Formula & Space group & Method & Result & lab value \\
\hline
Li2CaSi & Pmmn & DFT-r2SCAN & calculated density 1.64 g/cm^3; energy relative to competing phases -34 meV/atom; cohesion energy 2.86 eV per atom; Fermi-level density of states 0.11 per eV per atom & - \\
Li13Pb3 & R-3m & DFT-r2SCAN & calculated density 3.89 g/cm^3; cohesion energy 2.11 eV per atom; Fermi-level density of states 0.35 per eV per atom & - \\
SbBO3 & Pc & rev-vdW-DF2 & calculated density 4.03 g/cm^3; energy relative to competing phases 90 meV/atom & - \\
Tm4Pt17Al3 & Cm & DFT-r2SCAN & calculated density 17.55 g/cm^3; energy relative to competing phases 36 meV/atom; Fermi-level density of states 0.44 per eV per atom & - \\
LaAcRu4 & F-43m & DFT-r2SCAN & calculated density 10.83 g/cm^3; energy relative to competing phases 119 meV/atom; cohesion energy 5.45 eV per atom; Fermi-level density of states 1.35 per eV per atom & - \\
CsBr3Cl2 & P63/mmc & r²SCAN+rVV10 & calculated density 3.50 g/cm^3; cohesion energy 2.14 eV per atom & - \\
ThRuH3 & Pm-3m & DFT-PBE & calculated density 10.57 g/cm^3; energy relative to competing phases 72 meV/atom; cohesion energy 4.30 eV per atom; Fermi-level density of states 0.47 per eV per atom & - \\
NaTiSbO5 & Cc & DFT-r2SCAN & calculated density 4.26 g/cm^3; energy relative to competing phases 162 meV/atom; cohesion energy 5.02 eV per atom & - \\
Li9B3Sb2 & Immm & DFT-PBEsol & calculated density 2.63 g/cm^3; Fermi-level density of states 0.09 per eV per atom & - \\
lithium metagermanate & Pna21 & DFT-r2SCAN & calculated density 3.54 g/cm^3; energy relative to competing phases 18 meV/atom; cohesion energy 4.71 eV per atom & Li2GeO3 (Cmc21): density = 3.5 g/cm³ (single crystal, 293 K, ultrasonic velocity) \\
Mg3BeAl3Si2 & P-62m & DFT-r2SCAN & calculated density 2.42 g/cm^3; energy relative to competing phases 73 meV/atom; cohesion energy 3.26 eV per atom; Fermi-level density of states 0.22 per eV per atom & - \\
strontium thiogallate & Cccm & DFT-r2SCAN & calculated density 3.53 g/cm^3; energy relative to competing phases 14 meV/atom; cohesion energy 4.12 eV per atom & - \\